DFT results

r2SCAN+rVV10 predicts that a free-standing (100) slab of monoclinic (P21/c) HfO₂ with 6 cation layers (2 O replaced by NH on each surface per 27 Å² cell) (remark: not checked against measurements) has a cation Bader charge averaged over cation layer 1 on both sides (layer 1 = outermost) of 2.51 e, a cation Bader charge averaged over cation layer 2 on both sides (layer 1 = outermost) of 2.60 e and a cation Bader charge averaged over cation layer 3 on both sides (layer 1 = outermost) of 2.65 e. r2SCAN+rVV10 predicts that a substrate-free brookite-type TiO₂ film ((210) orientation, 4 cation layers) (clean slab, indexed to a 9.2 × 5.4 × 5.1 Å bulk cell) (remark: not checked against measurements) has a cation Bader charge averaged over cation layer 1 on both sides (layer 1 = outermost) of 2.30 e and a cation Bader charge averaged over cation layer 2 on both sides (layer 1 = outermost) of 2.35 e. r2SCAN+rVV10 predicts that a free-standing (1̄11) slab of monoclinic (P21/c) ZrO₂ with 6 cation layers (clean surface, 2×1 supercell) (remark: not checked against measurements) has a cation Bader charge averaged over cation layer 1 on both sides (layer 1 = outermost) of 2.64 e, a cation Bader charge averaged over cation layer 2 on both sides (layer 1 = outermost) of 2.68 e and a cation Bader charge averaged over cation layer 3 on both sides (layer 1 = outermost) of 2.68 e. r2SCAN+rVV10 gives a free-standing (100) film of 6 cation layers cut from monoclinic (P21/c) Hf0.5Zr0.5O2 (Hf and Zr in alternate planes, in-plane lattice relaxed, with areas as cut, bare) (remark: not checked against measurements) a cation Bader charge averaged over cation layer 1 on both sides (layer 1 = outermost) of 2.57 e, a cation Bader charge averaged over cation layer 2 on both sides (layer 1 = outermost) of 2.65 e and a cation Bader charge averaged over cation layer 3 on both sides (layer 1 = outermost) of 2.66 e.